DFT results

## carbon-depositing step CC(CF3)O* → CF3CO* + C* on the (0001) face of ruthenium
harmonic transition-state theory on optB88-vdW//rev-vdW-DF2 results
remark: the same calculation in rev-vdW-DF2 missed its lab check on barriers
200 °C forward rate constant, log10(k/s⁻¹): 6.8
300 °C forward rate constant, log10(k/s⁻¹): 7.9
400 °C forward rate constant, log10(k/s⁻¹): 8.7
log10 of the site-normalized backward rate constant in s⁻¹ at unit coverages, 300 °C: 6.6